{"formula": "glassy InGaZnO₄", "case": "O atom (bonded to 3 In and 1 Zn; 3.42 Å from the defect) at an O vacancy holding one H (charge -1; as H on metal; the missing O was bonded to 2 Ga and 1 Zn; nearest metals Ga at 1.6 Å, Zn at 1.6 Å, Ga at 1.9 Å, Zn at 3.6 Å and Ga at 3.8 Å)", "xc": "LAK on r2SCAN geometries", "remark": "such values missed their lab check; a learned potential made the glass; metals trap two of the electrons, and in HSE06 such forms are almost never as stable as charge +1; includes a lasting rearrangement of the glass", "quadrupole coupling C_Q of ¹⁷O [MHz]": -1.91}